We ran ωB97M-V//r2SCAN+rVV10 on Mn2(CO)10 adsorbed on α-cristobalite SiO2(101) with 4.9 single silanols per nm² (coverage 0.61 per nm², intact) (remark: the same calculation in r2SCAN+rVV10 missed its lab check) and found that its adsorption energy (negative if bound) is -0.73 eV.

When ZnMe2 adsorbed on bare α-Al2O3(0001) (0.73 intact molecules per nm²) is calculated with r2SCAN+rVV10 (remark: not checked against measurements; at best metastable, as a reacted form is lower in r2SCAN+rVV10), the adsorption energy (negative if bound) is -0.80 eV.

When C2H6 on Si(111) whose top Si atoms each carry one CH3 (0.87 intact molecules per nm²) is calculated with HSE06-D3//r2SCAN+rVV10 (remark: not checked against measurements), the adsorption energy (negative if bound) is -0.17 eV.

We ran r2SCAN+rVV10 on GaCl3/Ru(0001), clean surface (0.99 intact molecules per nm²) (remark: this method missed its lab check; counts from the monomer, though the vapour can be largely dimers; at best metastable, as a reacted form is lower in r2SCAN+rVV10) and found that its adsorption energy (negative if bound) is -2.76 eV.

We ran rev-vdW-DF2//r2SCAN+rVV10 on TiCl4 adsorbed on amorphous HfO2 with 6.7 F per nm² (coverage 0.84 per nm², intact) (remark: not checked against measurements; one small patch, and a learned potential made the glass; the surface is metastable, as it has a lower form; a bond of the surface opens) and found that its adsorption energy (negative if bound) is -0.85 eV.

We ran rev-vdW-DF2 on MoOF2 adsorbed on the Mo (110) facet (remark: this method missed its lab check; some starts fell apart, so it may be short-lived) and found that its adsorption energy (negative if bound) is -4.45 eV and its formation energy (against Mo(s), HF(g), H2O(g) and H2(g)) is -3.03 eV.

We ran RPBE-D3//r2SCAN+rVV10 on RuO4 adsorbed on the (0001) face of β-Si3N4 carrying 6.0 × 10¹⁴ cm⁻² OH and 6.0 × 10¹⁴ cm⁻² NH (0.67 intact molecules per nm²) (remark: not checked against measurements; the surface is metastable, as it has a lower form) and found that its adsorption energy (negative if bound) is -0.44 eV.